Q: What does rev-vdW-DF2//r2SCAN+rVV10 give for NH2 adsorbed on amorphous HfO2 with 6.7 F per nm² (intact molecule, surface coverage 0.84 nm^-2) (remark: not checked against measurements; one small patch, and a learned potential made the glass; the surface is metastable, as it has a lower form; a bond of the surface opens)?
A: The adsorption energy (negative if bound) is -1.23 eV.

Q: What does LAK on r2SCAN geometries give for an O atom (bonded to 1 Ga and 2 Zn; 3.21 Å from the defect) at interstitial H (charge -1; as a hydroxyl; nearest metals Zn at 2.3 Å, Zn at 2.5 Å, Zn at 2.6 Å, In at 2.7 Å and Ga at 3.3 Å) in amorphous-phase InGaZnO4 (remark: such values missed their lab check; a learned potential made the glass; it may ionize in a larger cell; metals trap two of the electrons, and in HSE06 such forms are almost never as stable as charge +1)?
A: The quadrupole coupling C_Q of ¹⁷O is 4.26 MHz.

Q: What does transition-state theory on ωB97M-V//r2SCAN+rVV10 give for hexamethyldisilazane adsorbed on amorphous SiO2 with 4.1 OH per nm² (1.45 nm² cell, gas at 10 Pa) (remark: not checked against measurements; one patch of a glass that a learned potential made; the reference surface relaxed to a lower form; the slab has a lower form)?
A: The log10 of the equilibrium fractional coverage by the intact molecule, ignoring reactions (250 °C) is -4.9.

Task: estimate the r2SCAN+rVV10 result for the reaction SiH2CH3* + H* → SiH2* + CH4(g) (elimination from an adsorbed fragment; the group's CH3 leaves with the other site's H) at two neighbouring atoms of a step's edge (Si-SiH2CH3 and Si-H) on otherwise hydrogen-terminated Si(001) 2x1 surface with non-rebonded SB-type steps (surface supercell of 4.73 nm²) (remark: not checked against measurements).
Answer: activation barrier 2.93 eV